Relaxed structures from a DFT study of these cases:
- a Ga vacancy with added H near the interface of amorphous HfO2 on amorphous InGaZnO4
- a Ga vacancy near the interface of amorphous HfO2 on amorphous InGaZnO4

They can include metastable forms and reference structures, such as a clean host or a free molecule. Learned potentials proposed many of the starting structures, and made any amorphous part.

A periodic cell (Ga19Hf40In20O160Zn20, charge +1), relaxed in r2SCAN:
259
Lattice="11 0 0 0 11 0 0 0 26.3517" pbc="T T T"
O 7.868 1.032 0.041
O 6.079 8.364 0.086
In 1.738 9.289 0.258
O 5.19 0.058 0.447
O 4.421 5.687 0.414
Ga 0.877 4.338 0.713
O 3.474 8.256 0.65
In 9.498 2.17 0.9
O 10.351 5.571 0.855
Zn 5.257 2.004 0.994
O 0.221 7.941 1.117
O 7.622 9.778 1.52
Zn 7.007 7.505 1.596
O 7.197 5.422 1.705
In 4.869 9.568 1.838
O 0.76 10.288 1.844
In 1.898 1.043 1.922
In 9.702 9.558 1.868
O 0.804 2.868 2
O 1.861 5.39 1.954
Zn 7.281 0.579 2.111
O 3.684 2.156 2.192
In 3.678 6.594 2.187
O 6.653 2.418 2.348
Ga 9.014 5.517 2.251
O 8.806 7.465 2.31
Ga 0.695 6.788 2.49
O 9.28 0.831 2.623
O 9.241 3.657 2.662
O 5.394 7.748 2.775
O 3.227 10.454 2.819
Zn 2.962 3.772 2.901
Zn 6.207 4.201 2.928
O 2.033 7.843 3.123
O 5.863 10.86 3.443
O 4.519 4.903 3.455
O 10.489 5.944 3.632
Ga 1.644 9.629 3.584
Zn 4.248 0.948 3.726
In 0.133 3.863 3.797
Zn 8.143 2.478 3.882
O 10.365 9.3 3.924
O 1.258 0.637 4.075
In 10.211 0.414 4.567
O 2.025 4.064 4.588
O 7.727 6.014 4.56
In 9.167 7.629 4.55
In 5.857 7.221 4.75
Ga 6.824 10.424 4.932
O 6.763 3.335 5.032
O 3.755 6.896 4.972
O 7.333 8.7 5.01
O 8.165 0.755 5.226
O 10.233 2.672 5.212
O 3.765 1.747 5.404
O 2.123 9.467 5.435
In 3.695 4.874 5.537
Ga 7.305 4.844 5.932
In 2.066 0.609 6.101
Zn 5.43 2.21 6.122
Ga 3.086 8.082 6.164
O 5.695 5.67 6.341
O 5.976 0.145 6.424
O 10.992 10.782 6.418
O 9.96 7.548 6.513
O 4.816 8.567 6.784
Zn 0.439 8.835 6.772
Ga 10.71 3.106 6.945
Ga 7.749 1.079 7.095
O 8.381 4.954 7.44
O 1.883 7.47 7.389
O 0.122 4.817 7.461
O 1.058 1.95 7.59
O 3.346 4.504 7.555
Ga 4.848 10.216 7.624
O 6.526 2.381 7.725
Ga 9.809 6.148 7.652
Zn 5.659 7.057 7.723
O 9.249 2.245 7.777
O 3.096 10.743 7.815
Zn 1.809 5.655 8.049
O 8.483 10.652 7.996
In 10.438 0.423 8.344
O 7.282 7.335 8.723
O 0.518 9.601 8.737
In 7.972 3.555 9.004
Zn 2.208 2.185 9.08
O 5.85 10.586 9.131
Ga 4.268 4.595 9.219
O 4.626 6.467 9.247
In 7.639 9.272 9.231
O 10.274 6.682 9.423
Ga 2.312 9.849 9.434
Zn 5.602 1.556 9.472
O 4.012 2.76 9.61
O 3.922 8.974 9.835
O 6.217 4.522 10.026
O 2.496 5.485 10.029
Ga 10.914 8.379 10.03
O 2.22 0.466 10.334
O 10.143 0.891 10.313
O 7.29 2.08 10.303
Ga 3.281 7.26 10.467
In 6.391 6.602 10.566
O 1.647 8.266 10.621
O 9.316 9.118 10.636
O 1.387 2.854 10.822
O 9.262 4.013 10.786
Ga 9.789 5.754 10.983
Ga 5.01 10.016 11.007
O 6.535 8.82 11.073
In 8.44 0.797 11.382
O 5.161 0.85 11.406
Zn 0.696 1.034 11.415
Ga 1.744 4.518 11.45
In 3.422 1.906 11.661
Zn 6.67 3.407 11.725
O 8.266 6.52 11.712
O 4.591 6.713 11.905
O 0.351 5.699 12.027
O 3.379 3.971 12.26
In 8.26 8.578 12.444
O 4.183 9.549 12.604
In 9.729 3.242 12.774
O 7.814 2.225 12.945
O 10.565 1.321 13.025
O 7.942 10.61 12.972
Ga 4.262 5.299 13.15
O 2.343 0.975 13.214
O 6.142 4.566 13.188
O 10.454 8.939 13.212
Zn 5.23 8.146 13.294
O 0.891 3.746 13.636
Zn 7.635 5.924 13.739
O 2.592 6.315 13.835
O 9.37 4.874 13.936
O 7.012 7.75 13.87
Zn 3.059 10.146 13.959
Zn 9.964 10.664 13.985
Hf 0.733 5.694 14.168
O 0.172 8.148 14.232
Hf 7.078 0.923 14.527
Hf 1.194 1.925 14.538
O 1.314 8.863 14.707
O 5.278 2.052 14.955
O 4.538 5.144 15.024
O 4.407 8.274 15.102
Hf 6.09 3.895 15.392
O 8.559 10.915 15.43
O 0.283 0.283 15.488
O 10.471 2.698 15.607
O 5.791 10.697 15.633
O 7.844 2.517 15.658
O 7.443 5.359 15.736
O 10.499 6.069 15.805
O 2.947 10.668 15.827
O 2.54 2.45 15.908
Hf 3.505 6.669 15.865
Hf 9.313 4.41 16.057
O 1.861 5.366 16.117
Hf 4.294 1.073 16.471
Hf 9.597 1.154 16.57
Hf 5.744 8.861 16.564
Hf 1.104 9.798 16.747
O 7.462 7.998 16.947
O 2.315 7.867 17.2
O 10.703 8.26 17.234
O 5.622 4.048 17.293
O 5.014 6.937 17.26
O 10.968 4.288 17.516
Hf 0.634 6.456 17.518
Hf 1.894 3.523 17.571
O 10.403 10.69 17.791
O 8.468 4.63 17.881
O 5.667 1.247 17.979
Hf 6.84 5.947 17.976
Hf 8.932 8.727 18.194
O 9.213 1.988 18.332
O 3.436 2.305 18.258
O 5.018 9.591 18.299
O 2.2 10.426 18.287
O 7.899 10.431 18.56
O 2.183 5.247 18.695
O 0.974 2.242 18.816
Hf 5.232 3.134 19.113
Hf 3.33 8.609 19.073
Hf 9.942 3.736 19.241
O 8.106 7.113 19.184
O 10.574 6.05 19.285
O 5.826 5.235 19.552
Hf 6.284 0.209 19.746
Hf 9.614 0.408 19.677
Hf 2.474 0.933 19.703
O 1.484 7.836 19.712
O 9.886 9.084 19.98
O 6.817 2.363 20.111
O 4.496 1.222 20.346
O 8.615 4.661 20.437
Hf 1.353 5.814 20.471
O 4.192 7.542 20.518
O 0.483 0.2 20.609
O 2.958 9.949 20.578
O 9.654 2.209 20.781
O 4.19 3.783 20.753
O 0.383 4.093 20.814
Hf 9.209 6.537 20.901
O 8.056 0.167 20.958
Hf 0.65 9.156 21.124
O 2.242 2.021 21.436
O 5.954 9.846 21.366
Hf 4.689 5.676 21.505
Hf 7.586 3.428 21.693
O 0.088 7.015 21.771
O 7.942 7.771 21.841
Hf 0.344 2.259 21.911
O 2.558 5.95 22.024
O 6.53 5.143 22.176
Hf 4.159 9.19 22.242
Hf 4.128 2.31 22.312
Hf 7.891 9.719 22.389
O 2.058 8.683 22.576
O 10.07 9.534 22.577
O 4.024 0.179 22.819
O 6.167 2.382 22.832
O 8.931 5.526 22.809
O 5.09 7.337 22.995
O 4.156 4.265 23.174
O 8.707 2.846 23.286
O 0.578 0.804 23.455
Hf 7.23 6.66 23.509
Hf 1.527 6.971 23.495
O 0.398 3.39 23.556
O 8.495 0.049 24.011
O 7.21 8.715 24.08
O 3.27 2.09 24.284
Hf 9.67 4.4 24.376
Hf 10.378 10.409 24.415
O 6.106 0.288 24.545
O 3.978 9.219 24.465
Hf 7.274 1.988 24.593
O 0.081 6.003 24.592
O 2.954 6.332 24.711
O 5.884 5.793 24.834
Hf 4.113 0.205 24.856
O 0.612 8.606 24.89
Hf 1.198 2.035 25.015
Hf 4 4.325 25.146
O 8.488 6.312 25.198
Hf 4.606 7.396 25.307
O 8.217 3.594 25.638
O 5.565 3.034 25.703
Hf 7.257 10.004 25.775
O 10.78 0.778 25.928
O 10.737 3.308 25.944
Hf 10.14 7.246 25.874
O 9.283 9.215 25.901
O 2.254 3.682 25.983
O 2.377 0.36 26.096
Zn 6.828 4.836 26.26

A periodic cell (Ga19Hf40In20O160Zn20, charge +1), relaxed in r2SCAN:
259
Lattice="11 0 0 0 11 0 0 0 26.3517" pbc="T T T"
O 7.948 1.037 0.076
O 6.079 8.388 0.108
In 1.712 9.317 0.268
O 4.357 5.708 0.422
O 5.224 0.099 0.481
Ga 0.821 4.331 0.713
O 3.439 8.271 0.656
O 10.329 5.563 0.826
Zn 5.202 2.042 1.021
In 9.626 2.07 0.973
O 0.182 7.936 1.159
O 7.621 9.788 1.549
Zn 6.944 7.439 1.597
O 7.16 5.38 1.681
In 4.852 9.563 1.806
In 1.877 1.04 1.894
In 9.686 9.51 1.911
O 0.734 10.283 1.892
Zn 7.252 0.604 2.035
O 0.692 2.801 1.967
O 1.805 5.362 1.984
O 3.636 2.167 2.219
Ga 8.987 5.482 2.203
In 3.613 6.594 2.181
O 6.639 2.406 2.333
O 8.735 7.422 2.312
Ga 0.648 6.776 2.534
O 9.211 3.638 2.645
O 9.222 0.821 2.725
O 5.321 7.736 2.777
O 3.21 10.488 2.774
Zn 2.942 3.805 2.874
Zn 6.219 4.173 2.973
O 2 7.84 3.126
O 5.854 10.876 3.371
O 4.513 4.887 3.467
O 10.426 5.905 3.632
Ga 1.694 9.639 3.594
Zn 4.211 0.935 3.738
In 0.053 3.79 3.813
Zn 8.214 2.367 3.904
O 10.24 9.222 3.968
O 1.163 0.572 4.166
O 1.948 3.96 4.54
O 7.574 5.918 4.525
In 9.054 7.534 4.569
In 10.184 0.223 4.742
In 5.679 7.112 4.745
Ga 6.798 10.313 4.831
O 6.749 3.179 4.996
O 3.559 6.749 5.003
O 7.202 8.575 4.972
O 10.111 2.571 5.205
O 8.165 0.557 5.287
O 3.688 1.731 5.412
O 2.307 9.523 5.361
In 3.573 4.733 5.563
Ga 7.188 4.728 5.876
Zn 5.413 2.079 6.052
Ga 2.902 8 6.144
In 2.009 0.548 6.158
O 5.89 0.037 6.271
O 5.551 5.492 6.316
O 9.791 7.434 6.532
O 4.699 8.415 6.678
O 0.024 10.536 6.714
Ga 10.53 3.016 6.962
Ga 7.704 0.878 7.123
Zn 0.166 8.634 7.262
O 10.949 4.737 7.433
O 8.216 4.773 7.388
Ga 4.805 10.079 7.438
O 1.741 7.463 7.462
O 0.921 1.9 7.598
O 3.11 4.417 7.564
Zn 5.567 6.947 7.636
O 6.405 2.135 7.721
Ga 9.569 6.037 7.68
O 9.126 2.095 7.799
O 3.075 10.643 7.801
Zn 1.592 5.599 8.079
O 8.486 10.525 8.086
In 10.384 0.346 8.604
O 7.151 7.239 8.654
In 7.699 3.374 8.938
O 5.768 10.359 8.932
Zn 1.994 2.419 9.076
Ga 4.152 4.536 9.143
O 4.399 6.474 9.088
In 7.512 9.155 9.246
O 9.951 6.676 9.338
Zn 5.441 1.268 9.416
O 0.491 9.441 9.403
Ga 2.274 10.051 9.392
O 3.908 2.686 9.54
O 5.962 4.475 9.882
O 2.372 5.347 10.051
O 2.054 0.648 10.223
O 3.486 8.933 10.194
O 7.021 1.913 10.364
Ga 3.159 7.085 10.424
O 9.966 1.202 10.458
In 6.184 6.552 10.462
O 8.643 4.023 10.72
Ga 9.335 5.769 10.752
O 9.021 9.481 10.813
O 1.325 2.92 10.919
O 6.35 8.706 11.044
O 4.879 0.534 11.189
Ga 10.898 8.846 11.246
Ga 4.811 9.712 11.333
In 8.229 0.568 11.388
O 1.541 7.569 11.433
Zn 0.602 1.061 11.511
In 3.383 1.908 11.487
Ga 1.565 4.631 11.636
Zn 6.82 3.41 11.7
O 7.896 6.476 11.672
O 4.447 6.634 11.728
O 10.734 5.191 11.787
O 0.408 10.273 12.283
In 9.793 3.332 12.514
O 3.228 3.854 12.514
O 1.696 6.654 12.537
In 8.126 8.524 12.471
O 10.181 7.778 12.745
O 8.043 2.16 12.886
Ga 4.36 5.253 12.865
O 6.032 4.473 13.137
O 4.323 9.509 13.096
O 7.41 10.578 13.081
O 2.757 1.205 13.341
O 0.055 1.861 13.3
O 0.995 4.376 13.633
Zn 7.41 5.895 13.706
O 9.195 4.875 13.869
Hf 10.934 6.155 13.851
Zn 10.666 10.762 13.91
O 7.091 7.766 14.021
Zn 5.846 9.207 14.181
Zn 3.022 10.478 14.165
Hf 1.831 2.698 14.27
Hf 7.52 1.06 14.596
O 4.192 5.752 14.652
O 2.018 8.913 14.845
O 5.867 2.312 15.141
O 9.138 0.022 15.156
O 1.501 6.233 15.385
Hf 3.185 7.457 15.399
O 0.679 0.05 15.5
Hf 5.328 4.239 15.459
O 8.79 2.508 15.586
O 3.371 3.099 15.748
O 7.084 5.217 15.657
O 4.884 8.466 15.722
O 10.05 6.196 15.767
O 6.217 10.816 15.759
O 0.82 2.484 15.975
Hf 8.962 4.493 16.032
O 3.336 10.995 16.053
Hf 10.216 1.219 16.443
Hf 4.695 1.289 16.538
Hf 1.33 9.691 16.776
O 7.636 7.859 16.977
Hf 0.572 6.329 17.191
O 10.878 8.226 17.162
Hf 6.151 9.188 17.168
O 10.853 4.288 17.32
O 2.542 7.846 17.259
O 5.352 4.359 17.421
Hf 1.928 3.291 17.499
O 10.438 10.615 17.759
O 8.303 4.649 17.91
O 5.992 1.509 18.086
O 5.241 7.542 18.125
O 9.425 1.939 18.212
O 3.554 2.202 18.213
Hf 6.776 6.117 18.159
Hf 9.122 8.665 18.178
O 2.066 5.169 18.36
O 7.718 10.146 18.4
O 2.255 10.304 18.405
O 5.028 10.079 18.661
O 1.092 2.088 18.789
Hf 9.915 3.758 19.145
Hf 3.575 8.573 19.081
Hf 5.294 3.243 19.204
O 10.612 6.114 19.189
O 8.161 7.167 19.284
Hf 9.826 0.431 19.607
Hf 2.627 0.85 19.729
O 5.874 5.303 19.748
Hf 6.362 0.312 19.806
O 1.718 7.836 19.761
O 10.045 9.083 19.945
O 6.892 2.525 20.241
Hf 1.403 5.823 20.254
O 4.612 1.32 20.414
O 8.694 4.695 20.424
O 0.594 0.207 20.628
O 9.776 2.216 20.675
O 0.452 4.093 20.661
O 4.303 7.639 20.719
O 3.023 9.97 20.694
O 8.211 0.097 20.794
O 4.15 3.846 20.764
Hf 9.292 6.562 20.901
Hf 0.83 9.159 21.09
O 2.315 2.017 21.433
O 6.058 9.953 21.5
Hf 4.692 5.727 21.578
O 0.169 6.997 21.692
Hf 7.647 3.596 21.781
Hf 0.414 2.312 21.856
O 2.553 5.908 21.907
O 8.033 7.783 21.895
Hf 4.167 2.362 22.339
O 6.526 5.213 22.283
Hf 4.231 9.245 22.303
Hf 7.982 9.745 22.356
O 2.118 8.654 22.642
O 10.16 9.546 22.571
O 8.931 5.473 22.787
O 4.077 0.259 22.869
O 6.233 2.459 22.908
O 5.122 7.385 23.117
O 8.847 2.805 23.227
O 4.174 4.299 23.199
O 0.602 0.844 23.448
Hf 1.554 6.897 23.39
O 0.476 3.441 23.522
Hf 7.257 6.714 23.562
O 8.548 0.095 23.988
O 7.276 8.773 24.084
O 3.286 2.154 24.324
Hf 9.711 4.407 24.354
Hf 10.439 10.413 24.385
Hf 7.402 1.956 24.534
O 4.023 9.287 24.518
O 6.157 0.32 24.591
O 0.102 6.023 24.567
O 2.967 6.322 24.667
Hf 4.158 0.264 24.894
O 5.904 5.843 24.906
O 0.62 8.639 24.914
Hf 1.213 2.061 24.993
Hf 3.967 4.33 25.167
O 8.53 6.377 25.175
Hf 4.582 7.408 25.308
O 8.168 3.643 25.492
O 5.52 3.088 25.78
Hf 7.289 10.002 25.768
O 10.851 0.761 25.946
O 10.702 3.284 25.915
Hf 10.174 7.276 25.852
O 9.301 9.246 25.918
O 2.221 3.701 26.02
O 2.409 0.382 26.125
Zn 6.76 4.735 26.265

A periodic cell (Ga19Hf40In20O160Zn20, net moment 1 μB), relaxed in r2SCAN:
259
Lattice="11 0 0 0 11 0 0 0 26.3517" pbc="T T T"
O 7.838 1.009 0.097
O 6.016 8.365 0.136
In 1.686 9.286 0.254
O 4.349 5.663 0.43
O 5.165 0.067 0.454
Ga 0.809 4.318 0.712
O 3.405 8.24 0.652
In 9.508 2.124 0.915
O 10.292 5.539 0.85
Zn 5.161 2.007 1.001
O 0.169 7.906 1.147
Zn 6.895 7.412 1.608
O 7.554 9.778 1.568
O 7.115 5.368 1.703
In 4.825 9.539 1.803
In 1.82 1.032 1.881
In 9.647 9.517 1.87
O 0.702 10.26 1.859
O 0.668 2.811 1.97
O 1.777 5.346 1.993
Zn 7.206 0.588 2.07
O 3.594 2.158 2.199
Ga 8.944 5.476 2.219
In 3.589 6.569 2.162
O 6.575 2.391 2.335
O 8.702 7.417 2.283
Ga 0.623 6.767 2.535
O 9.188 0.835 2.679
O 9.165 3.634 2.653
O 3.184 10.473 2.737
O 5.28 7.718 2.796
Zn 2.914 3.782 2.906
Zn 6.16 4.16 2.976
O 1.981 7.819 3.134
O 5.805 10.864 3.406
O 4.469 4.886 3.495
O 10.392 5.906 3.633
Ga 1.678 9.627 3.566
Zn 4.161 0.93 3.72
In 0.037 3.803 3.789
Zn 8.16 2.374 3.886
O 10.193 9.239 3.915
O 1.175 0.568 4.099
O 7.555 5.942 4.528
In 9.022 7.569 4.543
O 1.925 3.966 4.576
In 10.163 0.261 4.657
In 5.657 7.115 4.765
Ga 6.732 10.325 4.887
O 6.72 3.199 4.999
O 7.165 8.589 4.991
O 3.552 6.76 5.067
O 8.114 0.597 5.242
O 10.144 2.573 5.189
O 2.304 9.514 5.333
O 3.684 1.719 5.412
In 3.553 4.74 5.598
Ga 7.179 4.745 5.879
In 1.999 0.501 6.13
Zn 5.4 2.072 6.069
Ga 2.898 8.031 6.185
O 5.545 5.497 6.342
O 5.883 0.03 6.381
O 9.818 7.475 6.478
O 10.973 10.61 6.549
O 4.682 8.453 6.747
Ga 10.627 3.037 6.921
Ga 7.72 0.923 7.083
Zn 0.134 8.716 7.263
O 0.025 4.758 7.394
O 8.266 4.801 7.35
O 1.737 7.502 7.5
O 0.984 1.89 7.583
O 3.14 4.42 7.628
Ga 9.64 6.052 7.595
Ga 4.755 10.093 7.581
O 9.177 2.143 7.738
O 6.457 2.197 7.711
Zn 5.507 6.957 7.669
O 3.017 10.651 7.848
O 8.484 10.576 8.049
Zn 1.64 5.641 8.126
In 10.398 0.434 8.489
O 7.148 7.254 8.607
In 7.816 3.41 8.923
Zn 2.204 2.118 9.014
O 0.36 9.662 9.117
O 5.809 10.413 9.058
Ga 4.216 4.479 9.186
O 4.473 6.394 9.196
O 10.012 6.705 9.244
In 7.639 9.127 9.204
Zn 5.609 1.367 9.422
Ga 2.207 9.754 9.483
O 4.025 2.592 9.556
O 3.832 8.873 9.824
O 6.048 4.423 9.903
O 2.466 5.37 10.158
O 7.233 1.875 10.328
O 2.263 0.405 10.351
O 10.092 1.287 10.399
In 6.272 6.525 10.442
Ga 3.17 7.174 10.461
O 8.803 4.034 10.68
Ga 9.47 5.788 10.677
O 1.618 8.179 10.736
O 9.087 9.454 10.744
O 1.476 2.767 10.785
Ga 4.998 9.806 10.934
O 6.465 8.668 11.047
Ga 10.954 8.889 11.149
O 5.223 0.593 11.348
In 8.462 0.544 11.412
Zn 0.706 1.023 11.441
In 3.51 1.704 11.543
Ga 1.665 4.423 11.53
O 8.023 6.479 11.581
Zn 6.952 3.285 11.701
O 10.926 5.244 11.678
O 4.482 6.719 11.874
O 0.224 10.358 12.277
O 3.42 3.689 12.406
In 9.897 3.32 12.466
In 8.22 8.556 12.51
O 10.264 7.764 12.607
O 4.265 9.582 12.709
Ga 4.459 5.137 12.803
O 8.209 2.152 12.897
O 6.149 4.413 13.034
O 7.859 10.565 13.139
O 0.319 1.98 13.208
Zn 5.306 8.149 13.38
O 2.89 1.113 13.452
O 1.333 4.538 13.451
Zn 7.567 5.784 13.549
Hf 0.064 6.199 13.654
O 9.341 4.866 13.803
O 7.029 7.6 13.845
O 1.904 7.023 13.877
Zn 0.034 10.977 14.038
Hf 2.087 2.791 14.198
Zn 3.233 10.323 14.264
O 4.296 5.569 14.59
Hf 7.839 0.971 14.69
O 2.026 8.902 15.012
O 6.166 2.294 15.125
O 4.722 8.199 15.234
O 9.531 0.153 15.307
Hf 5.568 4.19 15.39
O 7.26 5.223 15.527
Hf 3.071 7.053 15.509
O 9.071 2.584 15.645
O 10.542 6.099 15.625
O 1.027 0.149 15.707
O 3.627 2.951 15.665
O 0.961 2.726 15.797
O 6.602 10.876 15.9
Hf 9.161 4.544 15.993
O 4.04 10.659 16.047
O 2.106 5.361 16.239
Hf 4.936 1.323 16.49
Hf 10.56 1.424 16.661
Hf 5.723 9.178 16.702
Hf 1.075 9.566 16.91
O 7.38 8.063 16.984
O 10.626 8.098 17.235
O 2.233 7.752 17.291
Hf 2.101 3.491 17.353
O 10.851 4.244 17.42
O 5.486 4.328 17.358
Hf 0.622 6.275 17.435
O 8.335 4.816 17.818
O 4.896 7.416 17.772
O 10.47 10.603 17.86
O 6.01 1.492 18.13
Hf 6.644 6.166 18.089
O 3.598 2.293 18.179
Hf 8.92 8.72 18.201
O 1.122 1.935 18.347
O 9.392 2 18.268
O 2.319 10.232 18.278
O 5.14 9.876 18.602
O 2.079 5.079 18.721
O 7.943 10.41 18.669
Hf 3.486 8.498 19.031
Hf 5.272 3.254 19.195
Hf 9.808 3.848 19.198
O 8.001 7.191 19.237
O 10.564 6.026 19.266
Hf 9.561 0.484 19.606
Hf 2.557 0.861 19.579
O 5.746 5.369 19.676
Hf 6.282 0.205 19.818
O 1.613 7.788 19.792
O 9.92 8.766 20.029
O 6.846 2.572 20.238
O 4.543 1.281 20.354
O 8.563 4.796 20.427
Hf 1.321 5.755 20.44
O 0.42 0.184 20.542
O 2.946 9.967 20.611
O 9.614 2.266 20.744
O 0.373 3.995 20.695
O 4.23 7.621 20.675
O 4.141 3.822 20.782
Hf 9.21 6.69 20.868
O 8.074 0.181 21.004
Hf 0.71 9.144 21.073
O 2.225 1.974 21.308
O 5.957 9.886 21.498
Hf 4.635 5.719 21.572
Hf 0.329 2.219 21.836
Hf 7.621 3.577 21.78
O 0.085 6.961 21.8
O 7.907 7.787 21.914
O 2.521 5.931 22.019
Hf 4.12 9.218 22.249
Hf 4.097 2.326 22.295
O 6.461 5.193 22.257
Hf 7.869 9.75 22.431
O 2.017 8.687 22.616
O 10.046 9.535 22.588
O 3.993 0.225 22.831
O 8.866 5.458 22.814
O 6.147 2.442 22.892
O 5.042 7.359 23.099
O 4.103 4.267 23.198
O 8.723 2.798 23.314
O 0.558 0.78 23.439
O 0.384 3.369 23.502
Hf 1.478 6.953 23.464
Hf 7.202 6.667 23.554
O 8.472 0.053 24.066
O 7.195 8.717 24.143
O 3.213 2.112 24.284
Hf 9.644 4.381 24.375
Hf 10.371 10.391 24.399
O 3.932 9.252 24.5
O 6.083 0.278 24.554
Hf 7.262 1.969 24.573
O 0.05 5.989 24.605
O 2.906 6.321 24.719
Hf 4.082 0.229 24.857
O 5.85 5.8 24.886
O 0.56 8.598 24.911
Hf 1.155 2.042 24.974
Hf 3.934 4.315 25.157
O 8.465 6.313 25.208
Hf 4.546 7.392 25.29
O 8.165 3.58 25.626
O 5.5 3.031 25.731
Hf 7.218 9.994 25.785
O 10.763 0.772 25.932
O 10.693 3.292 25.914
Hf 10.106 7.232 25.883
O 2.198 3.668 26.01
O 9.25 9.216 25.956
O 2.342 0.356 26.102
Zn 6.737 4.749 26.27
